DFT results

DFT (r2SCAN) gives interstitial I in Cu (Fm-3m) (most stable site, I takes a site of Cu and pushes that atom out, I next to 13 Cu, host Cu displaced off the lattice sites) an energy quantum of the softest of the three localised iodine vibrations with the host held fixed of 13 meV, a second-lowest of the three local vibrational mode energies of I (host atoms fixed) of 14 meV and a vibrational quantum hν of I in a rigid host (stiffest of three modes) of 14 meV.

DFT (r2SCAN) predicts that an I(i) center in Rh (Fm-3m) (most stable site, I next to 6 Rh) has an energy quantum of the softest of the three localised iodine vibrations with the host held fixed of 31 meV, a second-lowest of the three local vibrational mode energies of I (host atoms fixed) of 31 meV and a vibrational quantum hν of I in a rigid host (stiffest of three modes) of 31 meV.